clean Ge(111)-2×2 with adatoms, reaction Sb(CH3)3(g) → Sb(CH3)2* + CH3* (dissociative adsorption; Sb(CH3)2 goes to the Ge adatom and CH3 to the Ge rest atom) at an adatom and the nearest rest atom (bare Ge and bare Ge), 1.66 nm² cell by HSE06-D3(BJ)//r2SCAN+rVV10 (remark: not checked against measurements) → adsorption energy before reaction (negative if bound) -1.19 eV, reaction energy (from the separated reactants to the product) -1.87 eV